Within r2SCAN+U, FeScNbO₆ (space group P1) is found to have a calculated band gap Eg of 1.1 eV.
Within r2SCAN+U, quadruple perovskite BiMn₇O₁₂ (space group Cm) is found to have a crystallographic density Dx of 6.20 g cm⁻³, an energy relative to competing phases of 30 meV atom⁻¹ and a Fermi-level density of states of 0.13 per eV per atom.
Ti₅Sn₄ (space group P6₃/mcm) was studied in r²SCAN, where its highest magnetic moment on any atom equals 0.50 Bohr magnetons, its spontaneous magnetization equals 0.06 T, its abs((N_↑ − N_↓)/(N_↑ + N_↓)) at EF equals 15 % and its energy advantage of parallel spin alignment over the best alternative arrangement equals 4 meV per magnetic atom.
Within GGA-PBE, Pd₃As (space group I4̄) is found to have a V/N of 16 A^3/atom.